Calculated properties

amorphous Al2O3 with 7.2 OH/nm², reaction O-H* + Hf(NMe2)4 → O-Hf(NMe2)3* + HNMe2 (Hf(NMe2)4 = tetrakis(dimethylamido)hafnium) at a full inhibitor layer of acetic acid (bound by AcOH + OH* → C2H3O2* + H2O; 5.4 per nm²), less one molecule per cell,, 1.11 nm² cell / optB88-vdW//r2SCAN+rVV10 (remark: not checked against measurements; one patch of a glass that a learned potential made; the reference layer relaxed to a lower form; the slab has a lower form) / ΔE, separated reactants → separated products -0.01 eV
diamond cubic Si in Fd-3m, interstitial Co, charge +1, spin 1, about Td symmetry, nucleus: Si with 4 Si at 2.35 to 2.39 Å and 1 Co at 2.43 Å, 2.43 Å from the atom with the most spin, mean of 4 alike / DD-PBE0 on HSE06 geometries / Voronoi spin population of the atom 0.044 electrons
B1 magnesium oxide, Mg-site Hg, in its lowest form at each charge / DD-r2SCAN (remark: not checked against measurements) / diagonal component of the isotropic elastic dipole tensor, P11 = P22 = P33 (charge state 0, positive for lattice expansion) 13.5 eV
monoclinic hafnium oxide in P21/c, Hf-site Nb paired with interstitial N, charge +2, C1 symmetry / PBEsol at r2SCAN's lattice / average N–O bond length over 2 bonds to the defect N 1.456 Å